DFT results

1. (11$\bar{2}$0)-oriented AlBNP surface (space group No. 156), 6.3-Å-thick slab: BEEF-vdW E$_{vac}$ − E$_{CBM}$ 3.53 eV
2. VNbO$_{4}$ (space group No. 60): PET-OMat-S (machine-learned potential) (remark: without LO-TO splitting) highest-frequency Γ mode without LO–TO splitting 767 cm⁻¹
3. (10$\bar{1}$0)-oriented Ga$_{6}$P$_{5}$As surface (space group No. 157), 17.4-Å-thick slab: r2SCAN E$_{vac}$ − E$_{CBM}$ 3.81 eV
4. (110)-oriented MgRuRhSi surface (space group No. 216), 12.6-Å-thick slab: r2SCAN calculated E$_{g}$ 0.00 eV